Simulation summary

Calculations on hexagonal ZrTcP(112̄1) surface (P6̄2m) with DFT-PBE yield a ΔE_ads of N* (GGA-PBE) of -1.24 eV.